DFT-r2SCAN run on P in place of Ge or Si at the interface of CoSi2(001) on Si0.5Ge0.5(001), 1.62×10¹⁴ per cm² (remark: an idealized interface; this method failed its lab check) finished: n-type Schottky barrier height = 0.17 eV, φ_B,p = 0.43 eV